Compound, Space group, System, Theory, Result
BaSr₂Sn₃O₉, P4/mmm, +0.8% strain applied along the [110] axis, HSE06@PBE, theoretical minimum direct energy gap 3.489 eV
MgCdZn₂S₄, Pm, -, PET-OMAD-S+D3(BJ) (machine-learned potential), Hill-averaged shear modulus GH 22.58 GPa; E_Hill 61.14 GPa; ν_VRH 0.354; polycrystalline longitudinal elastic wave velocity vl 5.023 km/s; vt (polycrystal) 2.387 km/s; Debye characteristic temperature from elastic data 291.0 K